{"compound": "Nb3Mo2Ir", "space_group": "Cmmm", "method": "r2SCAN", "density of states at the Fermi level with spin-orbit coupling [per eV per atom]": 0.42}
{"compound": "hexagonal V2Rh3Ir3", "space_group": "P-6m2", "method": "r2SCAN", "density of states at the Fermi level with spin-orbit coupling [per eV per atom]": 0.45, "E_coh (SOC) [eV/atom]": 6.02}
{"compound": "monoclinic Ni8In2Sb", "space_group": "C2/m", "method": "r2SCAN", "density of states at the Fermi level with spin-orbit coupling [per eV per atom]": 0.82}
{"compound": "tetragonal Hf3P", "space_group": "P42/n", "method": "r2SCAN", "density of states at the Fermi level with spin-orbit coupling [per eV per atom]": 0.55, "E_coh (SOC) [eV/atom]": 6.22}
{"compound": "orthorhombic CuTiSnS4", "space_group": "Imma", "method": "r2SCAN", "density of states at the Fermi level with spin-orbit coupling [per eV per atom]": 0.29}
{"compound": "tetragonal SrAu4Al8Si", "space_group": "I4/mmm", "method": "r2SCAN", "density of states at the Fermi level with spin-orbit coupling [per eV per atom]": 0.23}
{"compound": "monoclinic Tl3PuBr2Cl6", "space_group": "C2/m", "method": "r2SCAN+rVV10", "density of states at the Fermi level with spin-orbit coupling [per eV per atom]": 0.58}
{"compound": "tetragonal Sr2NiRh4Sn3", "space_group": "P-4m2", "method": "r2SCAN", "density of states at the Fermi level with spin-orbit coupling [per eV per atom]": 0.54}